Simulation summary

Q: What does DFT (r2SCAN) give for the (110) surface of Cs2KNiF6 (Fm-3m) (9.4 Å film)?
A: The density of states within about 0.2 eV of the Fermi level is 0.258 states/eV per atom, the spin polarisation near the Fermi level is 28.09 % and the largest spin moment on one atom is 2.061 μB.

Q: What does DFT (PBEsol) give for a Se substitutional on Te in PdTe2 (palladium ditelluride) (P-3m1) (1 out of 36)?
A: The substitution energy is 0.12 eV.

Q: What does hybrid DFT (HSE06) give for La3SbO3 (C2/m)?
A: The theoretical widest gap near the Fermi level is 1.318 eV and the theoretical gap between filled and empty levels is 1.318 eV.

Q: What does DFT-LDA give for a Nb substitutional on Co in L12 VCo3 (1 out of 24) (remark: doubtful: it includes the strain energy of another functional's geometry)?
A: The substitution energy is 1.43 eV.